| Crystal | Symmetry | Theory | Enthalpy of formation [eV atom⁻¹] | experimental value |
|---|---|---|---|---|
| rhombohedral InSbSeZn | R3m, No. 160 | r²SCAN+rVV10 | -0.38 | - |
| rhombohedral Ca₂LaN₂ | R3̄m, No. 166 | r²SCAN | -1.13 | - |
| CuPt-ordered GaAs₀.₅P₀.₅ | - | HSE06+D3 | -0.45 | - |
| monoclinic La₂LiNbO₆ | P2₁/c, No. 14 | r²SCAN+U | -3.41 | - |
| trigonal GeInO₃ | P3̄1m, No. 162 | r²SCAN | -1.73 | - |
| monoclinic CaNb₂O₂₁P₆ | C2/m, No. 12 | r²SCAN | -2.59 | - |
| tetragonal BeHg₃Se₄ | I4̄2m, No. 121 | HSE | -0.45 | - |
| monoclinic AlLiNi₃O₅ | C2/m, No. 12 | r²SCAN+U | -1.93 | - |
| Rb2NaMoCl6 | Fm-3m | HSE | -1.73 | - |
| trigonal Fe₃GaSi₂ | P3̄m1, No. 164 | r²SCAN | -0.11 | - |
| tetragonal In₂SiTe | I4̄2d, No. 122 | r²SCAN+rVV10 | -0.14 | - |
| NiAs-type nickel bismuthide | - | GGA-PBEsol | -0.05 | formation enthalpy -1.85 kcal/mol (298 K) |